tetragonal dititanium nitride [P4$_2$/mnm, #136], one B atom captured by the Ti monovacancy | RPBE on rescaled r2SCAN geometries (remark: not checked against measurements) | log₁₀ c$_v$ for 50% B trapping at 100 °C (c$_v$ in vacancies per host atom): -3.0 | log₁₀ c$_v$ for 50% B trapping at 400 °C (c$_v$ in vacancies per host atom): -1.7 | log₁₀ c$_v$ for 50% B trapping at 800 °C (c$_v$ in vacancies per host atom): -1.0
amorphous 3:2:1 indium-gallium-zinc oxide, In atom (bonded to 5 O; to 6 O without the defect; 3.88 Å from the defect) at an O vacancy holding two H (charge +2; as one H on metal and a hydroxyl; the missing O was bonded to 1 In, 1 Ga and 1 Zn; nearest metals Zn at 1.9 Å, Ga at 1.9 Å, In at 2.3 Å, Ga at 3.3 Å and In at 3.7 Å) | r2SCAN meta-GGA (remark: such values missed their lab check, which had only other elements; a learned potential made the glass) | QCC C_Q for In-115: -157 MHz | asymmetry parameter η of the electric field gradient tensor: 0.88
dissociation of adsorbed HCOOH into adsorbed HCO and OH on Ir(211) with 1.6 ethylcyclopentadienyl (EtCp) per nm² already adsorbed, 1.82 nm² cell | RPBE//rev-vdW-DF2 | energy barrier for the surface reaction from the adsorbed initial state: 0.87 eV | reverse reaction barrier with respect to separately adsorbed products: 1.64 eV
GaN(10-10), with one OH on each top Ga and one H on each top N, after replacing 4.1 OH per nm² by Cl, 0.99 nm² cell | r2SCAN+rVV10 (remark: from a provisional projection) | mean ICOHP of the intact Ga–N back bonds before modification, for surface Ga bonded to 1 Cl of the added atoms: -5.52 eV | mean ICOHP of the intact Ga–N back bonds after modification, for surface Ga bonded to 1 added Cl: -5.51 eV
Mo(N(CH$_3$)$_2$)4(g) + 4Si$_2$Cl$_6$(g) = MoSi$_2$(s) + 6SiCl$_4$(g) + 4CH$_3$NCH$_2$(g) + 2H$_2$(g) | CCSD(T) with measured sublimation enthalpies and rev-vdW-DF2's formation energy of the solid | enthalpy change of the reaction at 298 K: -0.44 eV
first intermediate in the aqueous cleavage of the Ge-Si bond of GeH(OH)2-SiH3 (a cluster model of SiGe) by F⁻ with NH4⁺, 3 further explicit waters, etchant at 1 mol/L, its parts already together, associative path; at this point: adduct | ωB97M-V/SMD//B3LYP-D4 | Ge-Si Wiberg bond order (bond to the leaving group): 0.94 | partial charge on the central Ge from IAO population analysis: 1.03 e | IAO-derived partial atomic charge on the Si being displaced: 0.40 e | Ge-F Wiberg bond order (new bond): 0.28
protonolysis reaction Ru(OH)F$_4$(g) + H$_2$O(g) → Ru(OH)$_2$F$_3$(g) + HF(g) | ωB97M-V//ωB97X-D3(BJ) (remark: this method missed its lab check on activation energies; spin-contaminated) | doublet TS enthalpy relative to isolated reactants (T = 298 K): -0.7 kJ mol⁻¹
cubic ordered ZnSe$_{0.25}$S$_{0.75}$ [P$\bar{4}$3m, #215], Ir-for-Zn substitution (IrZn), an ordered alloy | r2SCAN with HSE06 band edges | highest stable charge state: 2 e
short-circuited TiN(111)/HfO$_2$(001)/TiN(111) capacitor with a polar Pca2_1 film and Ti-terminated electrodes, 8 cation planes thick, rock-salt TiN strained to fit the film, abrupt single-domain model, polarization counted from cubic fluorite, with 1/2 O added and 1/2 H added for each outermost cation at its top interface, polarized toward the top interface | TASK on r2SCAN+rVV10 geometries (remark: the same calculation in HSE06 missed its lab check) | n-type SBH (polarization away from the interface): 1.49 eV | electron barrier Φ$_e$ at the interface with positive bound polarization charge: 1.46 eV | Schottky barrier for holes Φ$_{Bp}$ (P away from the contact): 4.36 eV | depth of the valence-band maximum below the electrode Fermi level (P toward the interface): 4.39 eV
parallel heterobilayer of MgCl$_2$ on SnS$_2$ with AbC BcA stacking, sites lettered from the bottom, anions in capitals, strained to a common lattice | rev-vdW-DF2 with spin-orbit coupling (remark: not checked against measurements) | computed band gap: 1.46 eV
Ge(111) whose top-layer Ge atoms each carry one H, etch step (*Ge)SiH2Cl + H(g) → *Ge• + SiH3Cl(g) (H• breaking the last Si-Ge back bond, from the Si side), 1.25 nm² cell | RPBE//r2SCAN+rVV10 (remark: not checked against measurements) | reactant adsorption energy before reaction (negative means binding): 0.04 eV | energy of reaction between the separated reactants and the separated products: -1.60 eV | energy of the adsorbed product state with respect to the separated reactants: -1.46 eV | desorption energy of the volatile product: -0.14 eV
amorphous 2:1:3 indium-gallium-zinc oxide, O atom (bonded to 2 In, 1 Ga and 1 Zn; to 2 In, 1 Ga and 2 Zn without the defect; 2.90 Å from the defect) at an O vacancy (charge 0; the missing O was bonded to 3 In and 1 Zn; nearest metals Zn at 1.9 Å, In at 1.9 Å, In at 2.1 Å, In at 2.3 Å and Ga at 3.3 Å) | HSE06 on r2SCAN geometries (remark: such values missed their lab check; a learned potential made the glass) | ¹⁷O quadrupole coupling C_Q (eQV_zz/h): -2.29 MHz
amorphous ZrO2 on amorphous SiO2, O atom (bonded to 2 Zr at 1.90 to 2.00 Å with an angle of 120°; 2.4 Å from the defect's centre; 0.2 Å into the amorphous SiO2 from the interface) at interstitial H (charge -1; 2.5 Å into the amorphous SiO2 from the interface) in a stack | PBEsol ΔSCF on HSE06 geometries (remark: atoms' shifts narrowly missed their lab check; one small model of the interface) | O 1s core-level shift relative to the same atom in the defect-free structure: -1.62 eV | O 1s binding-energy shift excluding final-state screening, vs. the same atom with no defect: -0.99 eV | core-hole screening contribution to the O 1s shift with respect to the same atom in the absence of the defect: -0.63 eV
monoclinic zirconium oxide [P2$_1$/c, #14], N-for-O substitution next to a Si-for-Zr substitution (NO–SiZr), charge +2, spin 1/2, on the O site with 3 Zr at a mean 2.09 Å, about C1 symmetry, nucleus: O with 1 N at 1.36 Å and 2 Zr at 2.08 to 2.20 Å, 1.36 Å from the atom with the most spin | HSE06 hybrid DFT | ¹⁷O hyperfine coupling (A$_{xx}$ + A$_{yy}$ + A$_{zz}$)/3: -18.9 MHz | ¹⁷O dipolar hyperfine coupling T (A∥ = a$_{iso}$ + 2T): -31.8 MHz | ¹⁷O quadrupole coupling constant: -10.7 MHz | η$_Q$: 0.16 | Voronoi spin population of the atom: 0.175 electrons | integrated s spin density inside the atomic PAW sphere: 0.003 electrons
ferroelectric orthorhombic hafnium dioxide, O monovacancy next to an interstitial H atom ($\mathrm{V_{O}}$–$\mathrm{H_{i}}$), charge -1, at a 4-fold site of O, C1 symmetry | PBEsol at r2SCAN's lattice | ⟨d(H–Hf)⟩ over 2 Hf neighbors of the defect H: 1.951 angstrom
GaF3(01-12) with one added GaF3 unit, reaction Ga* + 3 F* + Si(CH3)3(OCH3)(g) → GaF2(OCH3)(g) + SiF(CH3)3(g) at the added Ga atom (originally bonded to 6 F), 2.01 nm² cell | ωB97M-V//r2SCAN+rVV10 (remark: r2SCAN+rVV10 missed its lab check on which materials etch) | energy change of the overall reaction per etched atom: 2.49 eV
the aqueous half-reaction [Cu(NH3)4(H2O)]³⁺ + H2O + e⁻ ⇌ [Cu(NH3)4(H2O)2]²⁺ | PBE0-D3(BJ)/SMD//B3LYP-D4 with no outer waters and a literature proton hydration energy (remark: the same calculation in ωB97M-V/SMD missed its lab check; the method's mean absolute error on like measurements is 0.38 V) | standard-state reduction potential referenced to SHE: 2.28 V
amorphous In-Zn oxide (In:Zn = 2:1), O atom (bonded to 3 In; to 3 In and 1 Zn without the defect; 2.40 Å from the defect) at an O vacancy (charge +2; the missing O was bonded to 4 In; nearest metals In at 2.3 Å, In at 2.4 Å, In at 2.5 Å, In at 2.8 Å and Zn at 3.4 Å) | r2SCAN meta-GGA (remark: such values missed their lab check; a learned potential made the glass) | ¹⁷O quadrupole coupling C_Q (eQV_zz/h): 4.79 MHz | asymmetry parameter η of the electric field gradient tensor: 0.88
the reaction CH3CH(CH3)OH* → CH3CH(CH2)OH* + H* on Mo(110) precovered with 2.7 CH2CHCH2 per nm², 1.12 nm² cell | harmonic transition-state theory on rev-vdW-DF2 (remark: this method missed its lab check on clean surfaces' barriers; any barrier to entering the layer is left out; may be too fast, as any rise to the separated fragments isn't counted) | log10 of the reactive sticking probability at 300 °C, assuming no blocking by the layer: -6.4
first transition state in the aqueous cleavage of the Si-O bond of Si(OH)2-O in the ring Si(OH)2O(SiH2O)2 (a cluster model of strained SiO2) by H3PO4 with H3O⁺, 3 further explicit waters, etchant at 1 mol/L, its parts already together, associative path; at this point: Si-O forms | B3LYP-D4/C-PCM | silicon–oxygen separation along the bond to the leaving group: 1.687 angstrom | magnitude of the imaginary vibrational frequency: 84 cm-1 | Si-O distance (forming bond): 2.148 angstrom | angle between the forming bond and the leaving-group bond: 176 °
NH$_3$ adsorbed on Ru(0001) already carrying 3.9 C$_2$H$_5$ adsorbates per square nanometre, 1.02 nm² cell | rev-vdW-DF2 | shortest N–Ru bond length between adsorbate and surface: 2.21 angstrom | length of the N–H bond in the adsorbed state: 1.02 angstrom
product complex of the gas-phase protolysis Ru(acac)2(CO)2 + HCl → Ru(acac)Cl(CO)2 + Hacac, singlet; Hacac: acetylacetone (enol), acac: acetylacetonate | ωB97M-V//ωB97X-D3(BJ) (remark: not checked against measurements) | relative enthalpy at 298 K (vs. separated reactants): -43.7 kJ mol⁻¹
α-Al$_2$O$_3$(0001) (hydroxylated, bridging OH: 15.3 nm⁻²), band of the scissor of CH2 bonded to two C (mixed with the bend of CH bonded to two C and Ru; 2 modes per cell) at the reacting site after the step Ru(chd)(CO)3 → Ru(chd)(CO)2* + CO (chd = 1,3-cyclohexadiene), 1.4 nm² cell | rev-vdW-DF2 (remark: not checked against measurements; the product may have lower forms) | infrared band strength per cell for out-of-plane polarisation: 2.8 km/mol
near-interface V_O, amorphous HfO$_2$ on 1L MoS$_2$, 4.3 Å into the amorphous HfO2 from interface 2, at a site bonded to 4 Hf, Fermi level at the VBM of monolayer MoS2, against O2 molecules | HSE06+D3(BJ) (remark: one site in one model; includes a wider rearrangement of the stack; not converged with the cell's size; a lower structure may be missing; not checked against measurements) | defect formation energy in charge state +2: -0.66 eV